Relaxed structures from a DFT study of a regular Ge-Ge bond near the interface of GeO2 on Ge(001) (model 2)

They can include metastable forms and reference structures, such as a clean host or a free molecule. Learned potentials proposed many of the starting structures, and made any amorphous part.

A reaction's end (Ge124H6O64), relaxed in r2SCAN:
194
Lattice="11.3532 0 0 0 11.3532 0 -0.3471 0.6245 28.2975" pbc="T T T"
O 11.105 2.509 0.056
Ge 4.562 4.32 0.094
O 6.197 8.169 0.105
Ge 7.627 1.664 0.174
O 0.662 8.393 0.167
O 3.968 9.777 0.311
O 9.854 10.165 0.87
O 9.532 4.488 1.024
Ge 5.196 8.958 1.323
Ge 2.895 5.691 1.421
Ge 5.852 2.827 1.54
Ge 11.064 9.015 1.533
Ge 8.392 5.712 1.633
Ge 8.7 11.338 1.617
Ge 2.242 0.752 1.74
Ge 0.37 2.436 1.73
Ge 1.362 4.401 2.838
Ge 4.116 7.276 2.834
Ge 9.805 7.307 2.837
Ge 6.9 10.142 2.8
Ge 4.186 1.638 2.947
Ge 1.287 10.222 2.992
Ge 9.916 1.5 3.105
Ge 6.963 4.381 3.066
Ge 11.252 5.851 4.229
Ge 5.57 0.171 4.332
Ge 5.54 5.903 4.349
Ge 2.712 8.689 4.29
Ge 8.316 8.677 4.253
Ge 8.451 2.987 4.404
Ge 2.796 3.097 4.365
Ge 11.259 0.125 4.556
Ge 9.884 4.442 5.747
Ge 1.286 7.266 5.715
Ge 4.157 10.087 5.739
Ge 1.385 1.628 5.793
Ge 6.983 1.583 5.78
Ge 4.147 4.496 5.811
Ge 6.997 7.275 5.764
Ge 9.739 10.046 5.784
Ge 2.767 0.175 7.178
Ge -0.059 3.032 7.19
Ge 5.575 3.037 7.181
Ge 8.435 5.846 7.154
Ge 2.703 5.887 7.196
Ge 11.2 8.648 7.166
Ge 5.573 8.688 7.178
Ge 8.386 11.509 7.201
Ge 1.293 10.112 8.548
Ge 4.162 1.604 8.606
Ge 9.844 1.591 8.58
Ge 1.321 4.444 8.636
Ge 7.007 4.446 8.589
Ge 9.828 7.234 8.622
Ge 4.154 7.279 8.605
Ge 6.976 10.109 8.623
Ge 2.746 3.017 10.044
Ge 8.427 3.021 9.984
Ge 5.575 5.845 10.025
Ge 2.718 8.714 9.966
Ge 8.39 8.657 10.013
Ge -0.09 11.53 10.013
Ge 5.577 11.556 10.02
Ge -0.104 5.837 10.055
Ge 6.994 1.646 11.417
Ge 1.35 7.286 11.408
Ge 4.132 10.125 11.383
Ge 9.832 10.072 11.397
Ge 1.321 1.599 11.47
Ge 4.172 4.428 11.481
Ge 9.819 4.404 11.452
Ge 6.969 7.267 11.472
Ge 8.378 11.504 12.741
Ge -0.086 8.659 12.818
Ge 5.492 8.706 12.829
Ge -0.11 3.017 12.896
Ge 5.606 3.032 12.926
Ge 8.4 5.821 12.869
Ge 2.764 5.901 12.858
Ge 2.788 11.532 12.851
Ge 9.767 1.504 14.186
Ge 9.903 7.194 14.245
Ge 1.373 10.057 14.2
Ge 6.921 10.163 14.167
Ge 4.219 1.546 14.326
Ge 1.329 4.517 14.264
Ge 7.008 4.461 14.399
Ge 4.128 7.318 14.363
Ge 8.265 8.571 15.388
Ge -0.045 11.499 15.5
Ge 8.393 2.893 15.645
Ge 2.798 3.089 15.555
Ge -0.105 5.841 15.814
Ge 5.879 6.252 15.77
Ge 2.661 8.691 15.791
Ge 5.625 11.46 15.811
O 7.12 7.453 16.143
H 3.642 3.941 16.512
Ge 1.214 1.761 16.775
O 8.826 9.401 16.832
Ge 10.113 3.974 16.962
Ge 7.047 1.585 17.189
Ge 4.056 10.104 17.214
Ge 1.052 7.471 17.293
Ge 10.382 10.1 17.25
O 0.06 2.9 17.534
O 5.372 6.064 17.472
O 0.003 8.77 17.905
O 5.91 2.696 18.05
O 4.698 8.818 18.281
Ge 2.597 0.537 18.369
O 9.225 4.239 18.472
O 9.986 11.244 18.523
O 1.685 6.649 18.744
Ge 5.39 7.289 18.744
Ge 8.353 0.451 18.919
O 7.32 10.366 18.986
O 3.339 1.989 19.123
Ge 4.995 2.372 19.507
O 1.513 11.075 19.502
O 6.846 7.712 19.642
O 4.441 6.413 19.949
Ge 9.878 4.238 20.087
O 5.616 0.892 20.208
H 4.201 9.963 20.21
H 8.499 1.175 20.253
O 10.789 5.73 20.265
Ge 1.182 5.925 20.265
Ge 7.308 9.26 20.318
H 3.467 10.016 20.295
O 10.878 2.849 20.47
O 1.898 4.32 20.526
O 5.161 3.637 20.677
O 8.881 9.085 21.029
O 8.467 4.004 21.073
Ge 5.037 5.302 21.16
Ge 1.089 11.314 21.178
Ge 0.985 3.086 21.407
O 10.741 11.098 21.426
O 1.728 1.532 21.635
O 1.59 6.931 21.637
O 6.357 9.986 21.627
Ge 5.734 11.605 21.826
O 6.534 5.845 21.868
O 1.848 10.017 22.047
Ge 9.747 9.957 22.284
Ge 7.893 4.918 22.434
O 4.001 8.315 22.404
O 3.872 5.399 22.456
O 6.546 1.511 22.7
Ge 2.992 6.883 22.681
O 4.271 11.329 22.736
O 9.236 5.922 22.904
Ge 3.35 9.869 22.895
O 0.548 3.683 22.99
O 10.412 8.618 23.179
O 8.758 10.964 23.323
O 7.462 3.928 23.796
Ge 9.36 7.382 23.841
O 7.71 7.982 23.992
Ge 6.729 2.402 24.184
O 0.568 11.066 24.214
O 2.627 6.944 24.396
H 1.256 10.396 24.377
O 2.946 9.741 24.614
Ge 0.919 3.3 24.651
O 2.559 2.697 24.756
Ge 8.451 11.241 25.022
O 5.332 2.828 25.131
O 7.845 1.522 25.196
O 10.234 7.086 25.306
O -0.143 2.137 25.414
O 0.712 4.822 25.447
O 5.106 8.143 25.361
Ge 3.353 8.201 25.388
Ge 6.816 8.505 25.409
O 7.134 10.222 25.593
Ge 0.098 11.781 25.73
Ge 3.811 2.739 25.964
O 9.839 11.153 26.09
Ge 10.762 5.696 26.194
O 9.355 4.7 26.522
O 7.526 7.555 26.694
O 2.541 8.122 26.914
O 3.849 1.292 26.96
O 3.49 4.125 26.991
O 1.264 11.361 26.969
H 6.602 1.792 27.209
O 5.332 6.092 27.637
O 0.122 6.369 27.631
Ge 2.673 11.785 27.966
Ge 9.155 3.858 28.053
Ge 6.601 7.215 28.143
Ge 1.301 7.598 28.076

A reaction's end (Ge124H6O64), relaxed in r2SCAN:
194
Lattice="11.3532 0 0 0 11.3532 0 -0.3471 0.6245 28.2975" pbc="T T T"
O 11.112 2.515 0.061
Ge 4.568 4.319 0.092
O 6.191 8.166 0.098
Ge 7.635 1.671 0.174
O 0.665 8.393 0.163
O 3.968 9.778 0.322
O 9.864 10.173 0.868
O 9.541 4.498 1.024
Ge 5.204 8.96 1.324
Ge 2.906 5.7 1.415
Ge 5.859 2.831 1.54
Ge 11.072 9.02 1.53
Ge 8.398 5.718 1.637
Ge 8.709 11.345 1.616
Ge 2.248 0.759 1.744
Ge 0.378 2.444 1.733
Ge 1.372 4.412 2.835
Ge 4.124 7.282 2.836
Ge 9.812 7.316 2.837
Ge 6.909 10.149 2.797
Ge 4.194 1.645 2.947
Ge 1.293 10.227 2.992
Ge 9.923 1.506 3.107
Ge 6.969 4.386 3.066
Ge 11.26 5.86 4.227
Ge 5.579 0.179 4.331
Ge 2.719 8.696 4.29
Ge 8.324 8.685 4.253
Ge 8.458 2.994 4.405
Ge 2.806 3.108 4.362
Ge 5.548 5.91 4.35
Ge 11.266 0.131 4.556
Ge 9.892 4.452 5.744
Ge 1.292 7.274 5.716
Ge 4.164 10.098 5.737
Ge 1.394 1.636 5.789
Ge 6.99 1.591 5.781
Ge 4.153 4.505 5.812
Ge 7.004 7.285 5.763
Ge 9.746 10.055 5.785
Ge 2.775 0.186 7.178
Ge 8.394 0.165 7.202
Ge -0.05 3.041 7.183
Ge 5.582 3.047 7.18
Ge 2.709 5.897 7.196
Ge 8.442 5.856 7.152
Ge 5.58 8.702 7.174
Ge 11.208 8.657 7.168
Ge 1.3 10.122 8.549
Ge 4.17 1.617 8.606
Ge 9.857 1.601 8.575
Ge 1.327 4.451 8.635
Ge 7.014 4.458 8.588
Ge 9.833 7.244 8.623
Ge 4.16 7.296 8.599
Ge 6.982 10.12 8.623
Ge 2.752 3.026 10.046
Ge 8.442 3.033 9.976
Ge 5.582 5.866 10.017
Ge 2.725 8.726 9.968
Ge 8.394 8.668 10.013
Ge -0.081 11.543 10.014
Ge 5.585 11.57 10.021
Ge -0.101 5.843 10.052
Ge 7.013 1.661 11.409
Ge 1.354 7.29 11.401
Ge 4.135 10.145 11.384
Ge 9.833 10.089 11.393
Ge 1.332 1.607 11.477
Ge 9.823 4.414 11.457
Ge 4.176 4.455 11.468
Ge 6.973 7.28 11.476
Ge 8.383 11.516 12.749
Ge -0.089 8.662 12.801
Ge 5.496 8.726 12.828
Ge -0.104 3.027 12.899
Ge 5.637 3.08 12.892
Ge 8.401 5.83 12.875
Ge 2.761 5.908 12.861
Ge 2.801 11.546 12.866
Ge 9.774 1.517 14.193
Ge 9.904 7.206 14.238
Ge 1.364 10.035 14.196
Ge 6.926 10.175 14.179
Ge 4.279 1.608 14.292
Ge 1.329 4.521 14.275
Ge 7.008 4.484 14.415
Ge 4.127 7.335 14.353
Ge 8.268 8.576 15.391
Ge -0.04 11.512 15.515
Ge 8.389 2.901 15.647
Ge 2.808 3.1 15.567
H 3.107 0.398 15.84
Ge -0.111 5.859 15.807
Ge 5.859 6.29 15.778
Ge 2.681 8.68 15.828
H 2.471 11.349 15.826
Ge 5.64 11.471 15.835
O 7.116 7.47 16.154
H 3.633 3.987 16.51
Ge 1.2 1.799 16.841
O 8.839 9.394 16.838
Ge 10.088 4.011 16.959
Ge 7.061 1.595 17.209
Ge 1.056 7.463 17.303
Ge 4.06 10.097 17.329
Ge 10.391 10.1 17.254
O 0.048 2.965 17.549
O 5.263 6.176 17.459
O 0.017 8.774 17.911
O 5.913 2.715 18.052
Ge 2.596 0.557 18.437
O 9.188 4.261 18.465
O 4.596 8.886 18.543
O 9.998 11.247 18.526
O 1.671 6.617 18.748
Ge 5.323 7.314 18.805
Ge 8.36 0.438 18.937
O 7.341 10.341 18.983
O 3.35 2.007 19.181
Ge 5.017 2.381 19.518
O 6.826 7.687 19.643
O 1.597 11.002 19.564
O 4.418 6.363 19.98
Ge 9.844 4.239 20.079
O 5.664 0.885 20.168
H 8.508 1.14 20.281
O 10.765 5.723 20.264
Ge 1.159 5.896 20.266
Ge 7.295 9.234 20.314
O 10.827 2.839 20.471
O 1.86 4.286 20.535
O 5.204 3.618 20.717
O 8.861 9.041 21.037
O 8.426 4.017 21.058
Ge 5.036 5.279 21.201
Ge 1.077 11.266 21.205
Ge 0.936 3.058 21.413
O 10.721 11.064 21.408
O 1.675 1.504 21.644
O 1.562 6.893 21.645
O 6.342 9.96 21.619
Ge 5.716 11.578 21.78
O 6.518 5.849 21.921
O 1.784 9.95 22.085
O 3.986 8.286 22.338
Ge 9.734 9.925 22.278
Ge 7.883 4.907 22.448
O 3.851 5.369 22.48
O 4.171 11.316 22.538
O 6.5 1.447 22.725
Ge 2.976 6.862 22.67
Ge 3.332 9.832 22.845
O 9.239 5.889 22.928
O 0.507 3.652 22.999
O 10.415 8.595 23.172
O 8.757 10.942 23.32
O 7.459 3.884 23.785
Ge 9.369 7.362 23.846
O 7.72 7.964 23.994
Ge 6.713 2.37 24.183
O 0.587 11.075 24.224
O 2.615 6.97 24.381
H 1.292 10.423 24.379
O 3.02 9.758 24.587
Ge 0.907 3.284 24.657
O 2.55 2.687 24.757
Ge 8.448 11.22 25.017
O 5.324 2.814 25.131
O 7.839 1.499 25.193
O 10.247 7.084 25.312
O -0.149 2.13 25.442
O 0.719 4.815 25.442
O 5.119 8.098 25.351
Ge 3.368 8.21 25.373
Ge 6.823 8.485 25.408
O 7.129 10.205 25.587
Ge 0.096 11.772 25.742
Ge 3.803 2.735 25.964
O 9.839 11.131 26.084
Ge 10.777 5.693 26.196
O 9.367 4.702 26.524
O 7.537 7.549 26.7
O 2.54 8.153 26.892
O 3.844 1.288 26.962
O 3.492 4.124 26.99
O 1.262 11.351 26.981
H 6.612 1.802 27.208
O 5.343 6.086 27.636
O 0.149 6.366 27.628
Ge 2.671 11.783 27.973
Ge 9.163 3.864 28.056
Ge 6.606 7.215 28.147
Ge 1.317 7.61 28.065

A reaction's end (Ge124H6O64), relaxed in r2SCAN:
194
Lattice="11.3532 0 0 0 11.3532 0 -0.3471 0.6245 28.2975" pbc="T T T"
O 11.115 2.516 0.045
Ge 4.577 4.308 0.075
O 6.213 8.161 0.079
Ge 7.637 1.669 0.174
O 0.695 8.408 0.164
O 3.998 9.778 0.295
O 9.874 10.171 0.858
O 9.547 4.49 1.025
Ge 5.223 8.953 1.307
Ge 2.917 5.686 1.411
Ge 5.863 2.828 1.538
Ge 11.082 9.021 1.527
Ge 8.407 5.713 1.638
Ge 8.718 11.34 1.612
Ge 2.258 0.754 1.725
Ge 0.384 2.44 1.719
Ge 1.377 4.404 2.83
Ge 4.137 7.276 2.825
Ge 9.822 7.314 2.831
Ge 6.919 10.142 2.792
Ge 4.197 1.638 2.941
Ge 1.303 10.228 2.987
Ge 9.932 1.504 3.1
Ge 6.973 4.381 3.064
Ge 11.266 5.855 4.223
Ge 5.584 0.171 4.324
Ge 5.554 5.905 4.349
Ge 2.728 8.691 4.279
Ge 8.333 8.679 4.25
Ge 8.463 2.989 4.401
Ge 2.808 3.1 4.359
Ge 11.274 0.131 4.553
Ge 9.895 4.449 5.74
Ge 1.3 7.27 5.709
Ge 4.17 10.09 5.732
Ge 1.397 1.635 5.793
Ge 6.993 1.583 5.777
Ge 4.159 4.496 5.809
Ge 7.013 7.278 5.761
Ge 9.754 10.05 5.782
Ge 2.782 0.18 7.174
Ge -0.053 3.041 7.184
Ge 5.585 3.035 7.183
Ge 8.448 5.849 7.156
Ge 2.716 5.891 7.191
Ge 5.584 8.69 7.17
Ge 11.216 8.652 7.165
Ge 8.395 11.51 7.199
Ge 1.307 10.122 8.547
Ge 4.173 1.602 8.616
Ge 9.85 1.599 8.572
Ge 7.014 4.449 8.589
Ge 1.331 4.451 8.63
Ge 9.844 7.239 8.626
Ge 4.166 7.285 8.6
Ge 6.981 10.107 8.618
Ge 2.746 3.021 10.043
Ge 8.427 3.017 9.984
Ge 5.579 5.848 10.025
Ge 2.736 8.725 9.964
Ge 8.398 8.664 10.01
Ge -0.081 11.546 10.004
Ge 5.583 11.542 10.032
Ge -0.081 5.846 10.059
Ge 6.996 1.636 11.423
Ge 9.835 4.401 11.435
Ge 1.374 7.306 11.412
Ge 4.138 10.117 11.414
Ge 9.833 10.098 11.381
Ge 1.329 1.602 11.478
Ge 4.167 4.435 11.478
Ge 6.978 7.27 11.47
Ge 8.419 5.814 12.841
Ge -0.076 8.703 12.787
Ge 8.381 11.501 12.761
Ge -0.109 3.022 12.901
Ge 5.565 2.995 12.908
Ge 2.787 5.923 12.874
Ge 5.515 8.7 12.86
Ge 2.784 11.535 12.876
Ge 9.772 1.509 14.212
Ge 9.908 7.24 14.18
Ge 1.362 10.059 14.222
Ge 6.899 10.202 14.207
Ge 7.005 4.42 14.311
Ge 1.317 4.548 14.254
Ge 4.206 1.53 14.38
Ge 4.171 7.297 14.418
Ge 8.257 8.564 15.347
Ge 8.369 2.913 15.635
Ge 2.764 3.115 15.564
Ge -0.034 11.526 15.559
Ge -0.113 5.929 15.773
Ge 5.96 6.148 15.755
Ge 2.67 8.671 15.788
Ge 5.515 11.359 15.898
O 7.227 7.333 16.09
H 3.505 9.8 16.433
H 3.602 3.971 16.527
Ge 1.065 1.947 16.817
O 8.836 9.334 16.826
Ge 9.983 4.154 16.908
Ge 6.975 1.583 17.119
Ge 1.065 7.502 17.305
Ge 10.365 10.079 17.259
O -0.095 3.08 17.528
O 5.726 5.706 17.479
H 3.4 11.534 17.603
O 4.927 8.327 17.935
O 0.022 8.793 17.942
O 5.89 2.67 18.091
Ge 5.056 10.101 18.279
O 9.111 4.414 18.429
Ge 2.416 0.976 18.48
O 9.867 11.134 18.578
O 1.679 6.65 18.75
Ge 5.619 6.942 18.724
O 7.156 10.172 18.929
Ge 8.22 11.706 18.854
O 3.324 2.24 19.335
O 1.666 11.138 19.541
Ge 5.036 2.402 19.587
O 6.964 7.518 19.737
O 4.57 6.182 19.911
Ge 9.775 4.346 20.036
O 5.618 0.855 20.198
O 10.709 5.82 20.236
H 8.31 0.916 20.27
Ge 1.105 5.953 20.255
Ge 7.326 9.11 20.353
O 10.727 2.934 20.491
O 1.768 4.337 20.533
O 5.336 3.55 20.857
O 8.327 4.162 20.981
O 8.929 9.131 20.963
Ge 1.098 11.33 21.182
Ge 5.058 5.215 21.278
Ge 0.845 3.129 21.429
O 10.749 11.101 21.406
O 1.521 6.937 21.642
O 6.331 9.887 21.589
O 1.61 1.584 21.656
Ge 5.745 11.528 21.802
O 1.819 9.995 22.019
O 6.442 5.828 22.146
O 3.961 8.261 22.308
Ge 9.784 9.95 22.274
O 3.758 5.335 22.428
Ge 7.883 4.907 22.485
O 4.228 11.275 22.608
O 6.587 1.363 22.73
Ge 2.936 6.85 22.659
Ge 3.33 9.811 22.836
O 9.253 5.882 22.939
O 0.468 3.71 23.032
O 10.436 8.575 23.119
O 8.777 10.912 23.331
O 7.592 3.786 23.776
Ge 9.398 7.362 23.842
O 7.752 7.974 23.982
Ge 6.753 2.323 24.177
O 0.576 11.033 24.206
O 2.615 6.936 24.377
H 1.28 10.38 24.364
O 2.978 9.713 24.565
O 2.547 2.683 24.741
Ge 0.905 3.286 24.669
O 5.32 2.807 25.039
Ge 8.466 11.186 25.034
O 7.839 1.455 25.229
O 10.295 7.088 25.294
O 5.12 8.098 25.3
O -0.148 2.103 25.415
Ge 3.367 8.181 25.366
Ge 6.829 8.461 25.396
O 0.736 4.79 25.508
O 7.14 10.177 25.592
Ge 0.113 11.75 25.726
Ge 3.824 2.726 25.927
O 9.863 11.098 26.088
Ge 10.784 5.697 26.21
O 9.362 4.719 26.524
O 7.537 7.511 26.677
O 3.87 1.282 26.928
O 2.557 8.124 26.892
O 1.3 11.34 26.945
O 3.534 4.12 26.951
H 6.606 1.808 27.209
O 5.344 6.088 27.629
O 0.13 6.389 27.643
Ge 2.698 11.782 27.952
Ge 9.163 3.864 28.051
Ge 6.618 7.203 28.142
Ge 1.327 7.609 28.075

A reaction's end (Ge124H6O64), relaxed in r2SCAN:
194
Lattice="11.3532 0 0 0 11.3532 0 -0.3471 0.6245 28.2975" pbc="T T T"
O 11.108 2.508 0.058
Ge 4.564 4.321 0.096
O 6.198 8.168 0.105
Ge 7.63 1.665 0.175
O 0.662 8.392 0.165
O 3.971 9.777 0.315
O 9.857 10.165 0.871
O 9.536 4.49 1.022
Ge 5.2 8.958 1.324
Ge 2.897 5.694 1.419
Ge 5.854 2.828 1.541
Ge 11.066 9.014 1.532
Ge 8.394 5.712 1.632
Ge 8.703 11.339 1.618
Ge 2.245 0.753 1.74
Ge 0.373 2.436 1.731
Ge 1.365 4.403 2.837
Ge 4.118 7.277 2.835
Ge 9.806 7.308 2.837
Ge 6.903 10.143 2.8
Ge 4.188 1.639 2.947
Ge 1.289 10.223 2.992
Ge 9.918 1.5 3.107
Ge 6.965 4.381 3.066
Ge 11.253 5.851 4.229
Ge 5.572 0.172 4.333
Ge 5.542 5.904 4.349
Ge 2.713 8.69 4.29
Ge 8.318 8.677 4.254
Ge 8.453 2.988 4.405
Ge 2.798 3.099 4.364
Ge 11.261 0.126 4.556
Ge 9.886 4.443 5.747
Ge 1.287 7.266 5.716
Ge 4.158 10.088 5.74
Ge 1.386 1.629 5.793
Ge 6.984 1.584 5.781
Ge 4.148 4.497 5.811
Ge 6.998 7.276 5.764
Ge 9.74 10.047 5.785
Ge 2.768 0.177 7.178
Ge -0.059 3.032 7.191
Ge 5.576 3.037 7.181
Ge 8.435 5.846 7.154
Ge 2.704 5.888 7.196
Ge 11.201 8.649 7.167
Ge 5.573 8.689 7.18
Ge 8.387 11.51 7.202
Ge 1.293 10.114 8.548
Ge 4.163 1.605 8.606
Ge 9.844 1.591 8.581
Ge 1.322 4.445 8.637
Ge 7.007 4.447 8.589
Ge 9.828 7.234 8.623
Ge 4.154 7.279 8.606
Ge 6.977 10.11 8.624
Ge 2.746 3.017 10.045
Ge 8.427 3.022 9.985
Ge 5.575 5.844 10.027
Ge 2.717 8.715 9.966
Ge 8.39 8.658 10.014
Ge -0.09 11.53 10.014
Ge 5.577 11.558 10.022
Ge -0.105 5.838 10.056
Ge 6.993 1.649 11.419
Ge 1.348 7.288 11.408
Ge 4.131 10.127 11.383
Ge 9.831 10.073 11.399
Ge 1.321 1.599 11.472
Ge 4.171 4.427 11.483
Ge 9.818 4.405 11.454
Ge 6.968 7.268 11.473
Ge 8.376 11.505 12.742
Ge -0.088 8.66 12.822
Ge 5.49 8.707 12.828
Ge -0.111 3.017 12.897
Ge 5.605 3.032 12.932
Ge 8.398 5.821 12.87
Ge 2.761 5.902 12.856
Ge 2.787 11.532 12.853
Ge 9.767 1.503 14.188
Ge 9.9 7.194 14.247
Ge 1.374 10.058 14.204
Ge 6.919 10.164 14.167
Ge 4.219 1.542 14.332
Ge 1.327 4.518 14.263
Ge 7.007 4.463 14.404
Ge 4.125 7.319 14.36
Ge 8.262 8.572 15.387
Ge -0.043 11.501 15.504
Ge 8.391 2.89 15.647
Ge 2.799 3.093 15.553
Ge -0.108 5.839 15.814
Ge 5.874 6.259 15.771
Ge 2.66 8.688 15.793
Ge 5.625 11.453 15.821
O 7.108 7.466 16.148
H 3.642 3.945 16.512
Ge 1.215 1.768 16.773
O 8.823 9.41 16.827
Ge 10.11 3.972 16.963
Ge 7.045 1.585 17.194
Ge 4.048 10.099 17.227
Ge 1.048 7.469 17.293
Ge 10.381 10.102 17.252
O 0.061 2.904 17.536
O 5.351 6.082 17.47
O -0.005 8.765 17.903
O 5.903 2.698 18.048
O 4.628 8.817 18.345
Ge 2.589 0.535 18.364
O 9.219 4.234 18.472
O 9.979 11.245 18.522
O 1.681 6.642 18.741
Ge 5.371 7.292 18.755
Ge 8.346 0.448 18.924
O 7.317 10.36 18.989
O 3.347 1.965 19.143
Ge 5.001 2.368 19.512
O 1.484 11.082 19.48
O 6.83 7.716 19.645
O 4.433 6.401 19.955
Ge 9.871 4.234 20.087
O 5.656 0.905 20.215
H 4.001 9.782 20.183
H 8.5 1.169 20.259
O 10.784 5.726 20.259
Ge 1.177 5.917 20.261
Ge 7.304 9.258 20.326
H 3.812 10.484 20.333
O 10.869 2.844 20.471
O 1.892 4.312 20.521
O 5.156 3.633 20.684
O 8.88 9.073 21.03
O 8.459 4.003 21.072
Ge 5.034 5.296 21.169
Ge 1.081 11.304 21.161
Ge 0.981 3.077 21.403
O 10.734 11.093 21.419
O 1.721 1.521 21.625
O 1.582 6.924 21.632
O 6.377 9.989 21.648
Ge 5.747 11.606 21.832
O 6.531 5.842 21.875
O 1.839 10.015 22.039
Ge 9.745 9.952 22.283
Ge 7.892 4.916 22.438
O 3.993 8.321 22.371
O 3.866 5.4 22.461
O 6.548 1.509 22.718
Ge 2.988 6.888 22.671
O 4.267 11.336 22.715
O 9.238 5.921 22.901
Ge 3.346 9.874 22.875
O 0.55 3.672 22.988
O 10.415 8.615 23.178
O 8.764 10.964 23.326
O 7.469 3.928 23.803
Ge 9.363 7.379 23.841
O 7.713 7.98 23.991
Ge 6.736 2.404 24.197
O 0.572 11.066 24.213
O 2.626 6.958 24.384
H 1.264 10.4 24.371
Ge 0.926 3.296 24.649
O 2.956 9.748 24.599
O 2.567 2.698 24.754
Ge 8.457 11.239 25.024
O 5.341 2.834 25.145
O 7.855 1.522 25.205
O 10.237 7.083 25.305
O -0.133 2.135 25.421
O 0.717 4.821 25.44
O 5.108 8.144 25.353
Ge 3.355 8.21 25.379
Ge 6.819 8.505 25.407
O 7.139 10.222 25.593
Ge 0.104 11.778 25.731
Ge 3.815 2.74 25.967
O 9.846 11.149 26.092
Ge 10.769 5.693 26.191
O 9.362 4.697 26.521
O 7.526 7.554 26.692
O 2.541 8.133 26.904
O 3.853 1.292 26.962
O 3.488 4.124 26.996
O 1.272 11.355 26.968
H 6.603 1.791 27.213
O 5.333 6.092 27.636
O 0.132 6.367 27.626
Ge 2.676 11.784 27.967
Ge 9.158 3.858 28.053
Ge 6.603 7.215 28.142
Ge 1.307 7.602 28.07
